Simulation summary

- AgTaCu2 (space group P-6m2): EAM (force field) wavenumber of the lowest-lying optical phonon at the Brillouin zone centre (negative if imaginary) 41.97 cm⁻¹
- orthorhombic TiIrCu (space group Cmcm), under 5 GPa pressure: PET-OMAD-S (machine-learned potential) wavenumber of the lowest-lying optical phonon at the Brillouin zone centre (negative if imaginary) 37.66 cm⁻¹